Computed values

At the rev-vdW-DF2 level, tetragonal CdPPd$_5$ (P4/mmm) shows a density of states within about 0.4 eV of the Fermi level of 0.429 states/eV per atom.
At the r2SCAN level, the (001) surface of AgCu3 (P4/nmm) (13.7 Å film) shows a work function of 4.3 eV.
At the MS-PBEl level, cubic BiInRh (F$\bar{4}$3m) shows a density of states within about 0.4 eV of the Fermi level of 0.437 states/eV per atom.
According to optB86b-vdW, the tetragonal Cu$_2$Nb(101) surface (I4/mmm) (10.5 Å thick) has a density of states within about 0.2 eV of the Fermi level of 0.666 states/eV per atom.
At the HSE06 level, the monoclinic MnPd$_8$V$_2$(001) surface (C2/m) (11.7 Å thick) (remark: doubtful: the cells may be in different spin or electronic states, so their differences needn't come from the stated change) shows a density of states within about 0.2 eV of the Fermi level of 0.389 states/eV per atom and a spin polarisation near the Fermi level of 20.31 %.
According to MS1, rhombohedral MnNi$_3$SeTe$_3$ (R3m) (remark: doubtful: it includes the strain energy of another functional's geometry) has a formation energy of -0.1 eV per atom.
At the LDA level, the tetragonal Ga$_4$GeSb$_2$Te(100) surface (I$\bar{4}$2m) (6.0 Å thick) shows an ionization energy of 4.8 eV.
According to PBEsol, tetragonal BaCuTe$_2$ (P4/nmm) has a density of states within about 0.4 eV of the Fermi level of 0.303 states/eV per atom.
At the HSE06 level, the (100) surface of MoNiSi (Pnma) (8.9 Å film) shows a density of states within about 0.2 eV of the Fermi level of 0.370 states/eV per atom.
According to HSE06, a neutral Se vacancy (6-fold site) in a sheet of Mg2Al2S2Se3 (36-atom cell) has a computed widest gap near the Fermi level of 1.339 eV and a computed gap between filled and empty levels of 0.344 eV.
At the PET-OMat-S (machine-learned potential) level, tetragonal RhSc$_2$Zn (P4/mmm) shows an elastic constant C44 of 55.33 GPa, a Poisson's ratio (Hill average) of 0.307, a longitudinal speed of sound in a polycrystal of 5.079 km/s, a transverse speed of sound in a polycrystal of 2.679 km/s and an elastic Debye temperature of 341.6 K.
According to PBEsol, a neutral nitrogen vacancy in trigonal Ag$_3$C$_6$CdKN$_6$ (P312) (34 atoms per supercell, pure elements as reference) has a formation energy of 5.6 eV.